First-principles data

MgScAlS4 (Imma, No. 74) | r2SCAN meta-GGA | conduction-band effective mass: 0.47 m_0
Cs2ReCl6 (Fm-3m, No. 225) | r²SCAN+rVV10 | conduction-band effective mass: 2.70 m_0
Zn(O2)Cl2 (P-1, No. 2) | r²SCAN+rVV10 | conduction-band effective mass: 14.00 m_0
Tl2CeTmSe4 (P2/m) | r²SCAN+rVV10 | conduction-band effective mass: 5.80 m_0
Li4CrPaO6 (C2, No. 5) | r²SCAN+U | conduction-band effective mass: 35.00 m_0
Rh2Zr2O7 (Fd-3m, No. 227) | r2SCAN meta-GGA | conduction-band effective mass: 0.96 m_0
SrFe2F6 (C2/m) | r²SCAN+U | conduction-band effective mass: 0.54 m_0
RbCu2RhCl8 (P-3, No. 147) | r²SCAN+rVV10 | conduction-band effective mass: 5.20 m_0
TiTcRhGe (F-43m, No. 216) | r2SCAN meta-GGA | conduction-band effective mass: 1.30 m_0
VTe3 (P2_1/c, No. 14) | r²SCAN+rVV10 | conduction-band effective mass: 4.30 m_0
Ag2CdSnSe2S2 (C2, No. 5) | r²SCAN+rVV10 | conduction-band effective mass: 0.10 m_0
Cs2Sn2Ge2O7 (P-3m1, No. 164) | r2SCAN meta-GGA | conduction-band effective mass: 0.66 m_0
Tl2ZrBr4Cl2 (C2/m, No. 12) | r²SCAN+rVV10 | conduction-band effective mass: 1.60 m_0
HfZrPt2Sn2 (Pm, No. 6) | r2SCAN meta-GGA | conduction-band effective mass: 0.83 m_0
Ba8P5I (I-4, No. 82) | r²SCAN+rVV10 | conduction-band effective mass: 0.61 m_0
Cr2Se2BrCl (Pmm2, No. 25) | r²SCAN+rVV10 | conduction-band effective mass: 0.61 m_0